Simulation summary

Formula  Space group  Method  Result
Co3Al2B2  Cmmm  DFT-r2SCAN  density 6.20 g/cm³; energy relative to competing phases 46 meV atom⁻¹; E_coh per atom 5.16 eV per atom; total DOS at the Fermi energy 0.29 per eV per atom
SrPdHg4  Cmcm  DFT-r2SCAN  density 11.19 g/cm³; energy relative to competing phases 6 meV atom⁻¹; E_coh per atom 1.68 eV per atom; total DOS at the Fermi energy 0.35 per eV per atom
La4AgTe3  P2/c  r²SCAN+rVV10  density 6.56 g/cm³; energy relative to competing phases 39 meV atom⁻¹; E_coh per atom 4.85 eV per atom; total DOS at the Fermi energy 0.82 per eV per atom
KNaTiO3  C2/c  DFT-r2SCAN  density 3.07 g/cm³; energy relative to competing phases -18 meV atom⁻¹; E_coh per atom 5.20 eV per atom
Ca3UN4  I4/mmm  DFT-r2SCAN  density 5.84 g/cm³; energy relative to competing phases 12 meV atom⁻¹; E_coh per atom 5.36 eV per atom
Sr2RuN2  I4/mmm  DFT-r2SCAN  density 5.25 g/cm³; energy relative to competing phases 59 meV atom⁻¹; total DOS at the Fermi energy 0.12 per eV per atom
InAlO3  Pnma  DFT-r2SCAN  density 6.44 g/cm³; energy relative to competing phases 47 meV atom⁻¹; E_coh per atom 5.44 eV per atom
KMgP  P4/nmm  DFT-r2SCAN  density 2.09 g/cm³; energy relative to competing phases -167 meV atom⁻¹; E_coh per atom 2.79 eV per atom